Computed values

1. In$_{0.5}$Al$_{0.5}$As$_{0.75}$P$_{0.25}$/InP heterojunction, strained to InP (001): HSE06 + spin-orbit coupling conduction band step from In$_{0.5}$Al$_{0.5}$As$_{0.75}$P$_{0.25}$ to InP -0.325 eV, valence band step from InP to In$_{0.5}$Al$_{0.5}$As$_{0.75}$P$_{0.25}$ 0.120 eV, theoretical energy gap of In$_{0.5}$Al$_{0.5}$As$_{0.75}$P$_{0.25}$ 1.588 eV, theoretical energy gap of InP 1.384 eV